Q: What does r2SCAN+U give for Li5Fe3O8 (space group C2) (remark: the magnetic order is undecided)?
A: The magnetic moment per atom is 0.2 μB per atom.